We ran GGA-PBE on baddeleyite-type TaNO (-3.6% [001] uniaxial strain) and found that its strain energy is 18.00 meV atom⁻¹ and its applied uniaxial stress (σ > 0 for tension) is -14.06 GPa.